[MACE-MPA-0 (machine-learned potential)] scandium niobate (ScNbO4) (#26), neutral scandium vacancy, 24-atom cell, from the pure elements: defect formation enthalpy ΔHf = 12.65 eV
[PBEsol] In4PAs2Sb (#160), neutral phosphorus vacancy, 32-atom cell, from the pure elements: defect formation enthalpy ΔHf = 2.01 eV
[PBE] yttrium nickel borocarbide (YNi2B2C) (#139), neutral antisite boron on the nickel sublattice, 30-atom cell, from the pure elements: defect formation enthalpy ΔHf = 1.67 eV
[PBEsol] niobium diselenide (NbSe2), neutral niobium vacancy in a sheet, 36-atom cell, Nb-rich (remark: doubtful): defect formation enthalpy ΔHf = 4.00 eV
[PET-OMAD-S (machine-learned potential)] GeSi3 (#1), neutral germanium vacancy (site 2 of 3), 24-atom cell, Si-rich (remark: doubtful: the cell, or its vacuum, may be too small for this result): defect formation enthalpy ΔHf = 2.80 eV
[r2SCAN] rhodium (Rh) (#194), neutral vacancy (site 2 of 2), 36-atom cell, from the pure elements: defect formation enthalpy ΔHf = 1.90 eV
[LDA] MoReSn2S8 (#156), neutral sulfur vacancy (site 7 of 8), 36-atom cell, from the pure elements (remark: doubtful: it includes the strain energy of another functional's geometry): defect formation enthalpy ΔHf = 1.15 eV
[PBE] In2Ga5As7 (#1), neutral antisite indium on the arsenic sublattice (site 2 of 7), 28-atom cell, from the pure elements (remark: doubtful): defect formation enthalpy ΔHf = 2.08 eV
[r2SCAN] Ti4CN3 (#166), neutral titanium vacancy (next to 3 C and 3 N), 32-atom cell, from the pure elements (remark: doubtful: it includes the strain energy of another functional's geometry): defect formation enthalpy ΔHf = 5.38 eV
[PBE+D3] Al5P2As3 (Imm2), neutral As vacancy (site 2 of 2), 30-atom cell, from the pure elements (remark: doubtful: it includes the strain energy of another functional's geometry): defect formation enthalpy ΔHf = 4.00 eV
[PBE] GeSi2 (C2/m), neutral Si vacancy (site 4 of 4), 36-atom cell, Si-rich: defect formation enthalpy ΔHf = 3.07 eV
[r2SCAN] high-temperature clinopyroxene LiCrSi2O6, neutral silicon vacancy, 40-atom cell, from the pure elements (remark: doubtful): defect formation enthalpy ΔHf = 11.58 eV
[PBE] MgZn2O3 (#4), neutral zinc vacancy (site 1 of 2), 24-atom cell, from the pure elements: defect formation enthalpy ΔHf = 5.61 eV
[LDA] In2SbAs (#115), neutral arsenic vacancy, 32-atom cell, from the pure elements (remark: doubtful: it includes the strain energy of another functional's geometry): defect formation enthalpy ΔHf = 2.57 eV
[LDA] boron nitride (BN) (#42), neutral oxygen at an interstitial site, 24-atom cell, B-rich (remark: doubtful: it includes the strain energy of another functional's geometry): defect formation enthalpy ΔHf = 1.20 eV
[PBEsol] ZrTi2N3 (P-3m1), neutral H interstitial, 24-atom cell, from the pure elements (remark: doubtful: it includes the strain energy of another functional's geometry): defect formation enthalpy ΔHf = 1.59 eV
[MACE-MPA-0 (machine-learned potential)] GeSi3O8 (Cmmm), neutral Li interstitial, 24-atom cell, from the pure elements: defect formation enthalpy ΔHf = 0.64 eV
[PET-OMat-S (machine-learned potential)] Pd5Al3 (#55), neutral antisite aluminum on the palladium sublattice (next to 6 Al and 7 Pd), 32-atom cell, Al-rich: defect formation enthalpy ΔHf = -0.42 eV
[PBE+D3] Ca3Ag3PAs2 (P3), neutral Ca vacancy, 27-atom cell, from the pure elements (remark: doubtful: it includes the strain energy of another functional's geometry): defect formation enthalpy ΔHf = 3.96 eV
[r2SCAN] cuprite cuprous oxide, neutral hydrogen at an interstitial site, 24-atom cell, O-rich: defect formation enthalpy ΔHf = 1.23 eV
[r2SCAN] Al6C3N2 (#166), neutral nitrogen vacancy, 33-atom cell, from the pure elements (remark: doubtful: it includes the strain energy of another functional's geometry): defect formation enthalpy ΔHf = 5.00 eV
[PBEsol] aluminum arsenide (AlAs) (#36), neutral arsenic vacancy, under -1% of biaxial strain in the (10-10) plane, 32-atom cell, Al-rich: defect formation enthalpy ΔHf = 2.93 eV
[PET-OMat-S (machine-learned potential)] InGaAlN3 (Cm), neutral N vacancy (next to 1 Al, 2 Ga and 1 In), 36-atom cell, from the pure elements: defect formation enthalpy ΔHf = 2.31 eV
[PBE] AlB2P3 (#156), neutral aluminum vacancy, 24-atom cell, from the pure elements: defect formation enthalpy ΔHf = 1.58 eV
[PBEsol] Cd3S2Se (#156), neutral antisite cadmium on the selenium sublattice, 24-atom cell, from the pure elements: defect formation enthalpy ΔHf = 3.51 eV
[PBE] copper dialuminide (CuAl2) (#65), neutral antisite aluminum on the copper sublattice, 36-atom cell, Cu-rich (remark: doubtful: it includes the strain energy of another functional's geometry): defect formation enthalpy ΔHf = 0.38 eV
[PBE] In4AlP4As (#8), neutral antisite aluminum on the indium sublattice (site 3 of 4), 30-atom cell, from the pure elements (remark: doubtful: it includes the strain energy of another functional's geometry): defect formation enthalpy ΔHf = -0.92 eV
[SevenNet-l3i5 (machine-learned potential)] GeSi5N8 (#166), neutral hydrogen at an interstitial site, 28-atom cell, from the pure elements (remark: doubtful): defect formation enthalpy ΔHf = 2.11 eV
[PBEsol] ZnIn2Se4 (I-4), neutral In vacancy (site 2 of 2), under -1% of biaxial strain in the (001) plane, 35-atom cell, from the pure elements: defect formation enthalpy ΔHf = 3.28 eV
[PBEsol] NbWSSe3 (#156), neutral tungsten self-interstitial, 24-atom cell, from the pure elements (remark: doubtful: it includes the strain energy of another functional's geometry): defect formation enthalpy ΔHf = 1.86 eV
[r2SCAN+SOC] BaAg2As2 (#139), neutral barium vacancy, 25-atom cell, from the pure elements (remark: doubtful: it includes the strain energy of another functional's geometry): defect formation enthalpy ΔHf = 3.62 eV
[PBE] Pb5S4Se (#12), neutral lead vacancy (next to 4 S and 2 Se), 30-atom cell, from the pure elements (remark: doubtful): defect formation enthalpy ΔHf = 1.96 eV